Computed values

r2SCAN gives orthorhombic Ga2Au3Cs(100) (Pnma) a surface energy of 0.5 J/m2.

r2SCAN+rVV10 gives orthorhombic AlKSb4(203) (Pnma) (remark: may be polar) a surface energy of 0.6 J/m2.

r2SCAN predicts that monoclinic Ir7NiCo24Sc16(10-1) (C2/m) has a surface energy of 2.1 J/m2.

r2SCAN+rVV10 predicts that the (01-18) surface of Ge2Te3 (R-3m) has a surface energy of 0.3 J/m2.